| crystal | space group | case | functional | remark | result | experiment |
|---|---|---|---|---|---|---|
| Ge$_2$Nb$_9$S$_6$ | P$\bar{6}$2m, no. 189 | - | DFT-r2SCAN | - | incompressibility 121 GPa | - |
| LaB$_2$C$_2$ | P4/mbm, no. 127 | - | DFT-PBEsol | - | enthalpy of formation -0.5 eV/atom | - |
| TiO(SO$_4$)·H$_2$O | P$\bar{1}$, no. 2 | - | r2SCAN+rVV10 | - | E$_{ST}$ (electron) 0.72 eV; separation between the self-trapped electron level and the bottom of the conduction band 1.67 eV; depth of the self-trapped electron level on Ti 1.67 eV | - |
| YTh$_2$GeSi$_4$ | Amm2, no. 38 | - | DFT-r2SCAN | - | total magnetic moment per atom 0.0 Bohr magnetons per atom | - |
| PrPdTl | P-62m | - | DFT-r2SCAN | - | enthalpy of formation -0.7 eV/atom | - |
| Bi14SnTcAs8S12 | P3m1 | - | DFT-r2SCAN | - | maximum local magnetic moment 1.95 μ_B; μ_0M_s 0.00 T; energy of the lowest non-ferromagnetic order relative to the ferromagnetic state -12 meV per magnetic atom | - |
| LaFe$_2$P$_2$ | I4/mmm, no. 139 | - | DFT-PBEsol | - | volume 15 Å3/atom | - |
| Ni$_3$Ga$_3$Ge$_4$ | Im$\bar{3}$m, no. 229 | - | DFT-r2SCAN | - | enthalpy of formation -0.1 eV/atom | - |
| fluorite-type PbO$_2$ | - | - | DFT-r2SCAN | - | density 10.56 g cm⁻³; energy relative to competing phases 120 meV per atom; energy of cohesion 3.68 eV/atom; D(E$_F$) 0.13 per eV per atom | PbO2 (P42/mnm): density 9640 kg/m³ (298 K), cohesive energy 3.34 eV per atom (heats of formation) |
| Li$_2$HgCl$_4$ | Fd$\bar{3}$m, no. 227 | - | DFT-r2SCAN | - | density 3.86 g cm⁻³; energy relative to competing phases 21 meV per atom; energy of cohesion 2.76 eV/atom | - |
| TaNbSi4 | Amm2 | - | r2SCAN+rVV10 | - | incompressibility 169 GPa | - |
| zinc-blende AlSb | - | - | DFT-HSE06 | - | HSE06 hole complexity factor 2.0; smallest principal hole effective mass (HSE06) 0.38 m₀; largest eigenvalue of the HSE06 hole effective mass tensor 0.38 m₀; minimum vertical separation between the two highest valence bands near the VBM (HSE06) 0.00 eV; assured hole Fermi surface complexity factor (HSE06) 2.0; assured hole density-of-states effective mass (HSE06) 0.61 m₀ | - |
| CaYNiGa$_3$ | P$\bar{4}$m2, no. 115 | - | DFT-PBEsol | - | incompressibility 70 GPa | - |
| Ta$_2$Te$_3$Se | Cm, no. 8 | - | r2SCAN+D4 | - | total magnetic moment per atom 0.0 Bohr magnetons per atom | - |
| CuNi$_9$O$_{10}$ | P$\bar{1}$, no. 2 | - | r2SCAN+U | the magnetic order is undecided | maximum local magnetic moment 1.66 μ_B; μ_0M_s 0.06 T | - |
| BaSr$_2$O$_3$ | Immm, no. 71 | - | DFT-r2SCAN | - | shear modulus μ 49 GPa; Young's modulus E 124 GPa | - |
| MoAs$_2$S(101) surface | P$\bar{1}$, no. 2 | - | DFT-r2SCAN | - | workfunction 4.8 eV | - |
| Zr4IrPt3Au4 | Amm2 | (011) surface | DFT (LDA) | - | surface energy per unit area 2.0 J m-2 | - |
| Ag$_2$CdSiO$_4$(110) surface | Pc, no. 7 | - | r2SCAN+rVV10 | - | surface energy per unit area 0.8 J m-2 | - |
| CsBa$_2$LaPt$_2$Zn$_2$C$_{12}$ | P$\bar{3}$m1, no. 164 | - | r2SCAN+rVV10 | - | volume 16 Å3/atom | - |
| Mg$_4$HgS$_5$ | I$\bar{4}$, no. 82 | - | DFT-r2SCAN | - | total magnetic moment per atom 0.0 Bohr magnetons per atom | - |
| altaite (PbTe) | - | (311) face | DFT-r2SCAN | - | surface energy per unit area 0.3 J m-2 | - |
| CaGa$_2$N$_2$ | R$\bar{3}$m, no. 166 | - | DFT-HSE06 | - | calculated direct gap E$_g$^dir 2.35 eV | - |
| PbS | P2$_1$/c, no. 14 | - | r2SCAN+rVV10 | - | enthalpy of formation -0.6 eV/atom | PbS (galena, Fm-3m): formation enthalpy -24 kcal/mol (298 K) |